Q: What does r2SCAN+rVV10 give for C8H12Li2N2O13(10-1) surface [P2_1/m] (top layer LiO2, then H6O2, from the bulk band edges)?
A: The EA is 4.4 eV.

Task: estimate the DFT-HSE06 result for ScBiS3(10-2) surface [P2_1/m] (top layer S, then ScS, from the bulk band edges).
Answer: EA 4.0 eV

Task: estimate the r2SCAN+rVV10 result for copper(II) hexafluoroantimonate(010) surface [P-1] (top layer a half layer of Cu, then 6 F, from the bulk band edges).
Answer: EA 8.0 eV

Q: What does DFT-HSE06 give for AlHg2AgTe4(110) surface [I-42m] (top layer AgAlTe2, then Te, from the bulk band edges)?
A: The EA is 4.5 eV.

Q: What does r2SCAN+rVV10 give for C8H14N2O9Sr(20-1) surface [C2/c] (top layer O (out of H2O), then C, C, H2O, HO2, C, H, N, HO, C, SrC2H4O, C, HO, N, H, C, HO2, H2O, C, C, H2O and HO2, from the bulk band edges)?
A: The EA is 1.8 eV.

Task: estimate the DFT-HSE06 result for caesium dinitramide(110) surface [Pca2_1] (top layer Cs, then O and Cs, from the bulk band edges).
Answer: EA 2.5 eV

Task: estimate the DFT-HSE06 result for cubic thulium sesquioxide(110) surface (top layer TmO2, then O, 2 Tm, O, TmO2, Tm, 3 O, 2 Tm, 3 O, Tm, TmO2, O, 2 Tm, O, TmO2, Tm and 3 O, from the bulk band edges) (remark: 4f levels left out).
Answer: EA 0.5 eV

Task: estimate the DFT-HSE06 result for FeSrP2O7(100) surface [P2_1/c] (top layer SrO, then PO, from the bulk band edges).
Answer: EA 0.2 eV